Calculated properties

r2SCAN+rVV10 predicts that the band of the skeletal bend at C bonded to O and Ru (mixed with the skeletal bend at Ru bonded to two C and three O; torsion of OH bonded to Si; the lower in wavenumber of 2 such; one mode per cell) at the reacting site after the step O-Ru(C5H5)(CO)2* + H2O → O-Ru(OH)(CO)2* + CpH (earlier: RuCpEt(CO)2 binds at O-H and loses Et as C2H6) on hydroxylated α-cristobalite SiO₂(101) (single silanols, 4.9 OH/nm²) (cell area 1.6 nm²) (remark: not checked against measurements; the product may have lower forms; less sure, as it couples to atoms that were held) has a surface-normal component of the infrared intensity per cell of 2.5 km/mol.
DFT (PBEsol) predicts that the band of the O-H stretch of OH bonded to Ga (one mode per cell) at the reacting site before the step O-AlCl2* + H2O → O-AlCl(OH)* + HCl (earlier: AlCl3 monomer binds at O-H and loses Cl as HCl) on amorphous InGaZnO4 with 6.9 OH per nm² (1.2 nm² cell) (remark: not checked against measurements; one small patch, and a learned potential made the glass; rough, from few k-points) has an IR intensity per cell summed over both in-plane directions of 57 km/mol.